Computed values

W (Im-3m), solute Ru on the (110) surface, unreconstructed, with the step along [1-11], on the vicinal (5 4 -1) surface with terraces 11.6 Å wide, one Ru per 8.2 Å of step, with Ru attached to the step as an adatom | RPBE on rescaled PBEsol geometries | local magnetic moment on Ru 0.0 μB